First-principles data

Task: estimate the r2SCAN meta-GGA result for an O atom (bonded to 1 In, 2 Ga and 1 Zn; 3.88 Å from the defect) at interstitial H (charge +1; as a hydroxyl; nearest metals Ga at 2.5 Å, In at 2.7 Å, In at 2.8 Å, Ga at 3.1 Å and In at 3.1 Å) in amorphous InGaZnO₄ (remark: such values missed their lab check; a learned potential made the glass).
Answer: nuclear quadrupole coupling constant C_Q of ¹⁷O 3.99 MHz and electric field gradient asymmetry parameter 0.80